Simulation summary

the reaction AlH2(acac)* → AlH(acac)* + H* on Co(0001), acac: acetylacetonate by rev-vdW-DF2 → Al–H distance in the transition state, breaking bond 2.19 angstrom, TS imaginary mode frequency with a frozen slab (absolute value) 403 cm-1, net Bader charge of the adsorbate at the transition state -0.13 e
the reaction AlH(CH3)2* → Al(CH3)2* + H* on Al/Ni-terminated NiAl(110) precovered with 2.4 (Cp) per nm², 1.64 nm² cell by rev-vdW-DF2 (remark: the layer rearranges into a higher form than its reference, and a lower one may exist; the search may have missed a lower arrangement of the layer) → Al–H distance in the transition state, breaking bond 2.78 angstrom, TS imaginary mode frequency with a frozen slab (absolute value) 248 cm-1, net Bader charge of the adsorbate at the transition state 0.03 e, E_ZPE(TS) − E_ZPE(IS) -0.05 eV
H loss from adsorbed AlH(CH3)2 to give Al(CH3)2* and H* on the Al/Rh termination of RhAl(110) after preadsorption of 3.0 CH2CHCH2/nm², 1.01 nm² cell by rev-vdW-DF2 → Al–H distance in the transition state, breaking bond 2.92 angstrom, TS imaginary mode frequency with a frozen slab (absolute value) 363 cm-1, net Bader charge of the adsorbate at the transition state 0.18 e, E_ZPE(TS) − E_ZPE(IS) -0.04 eV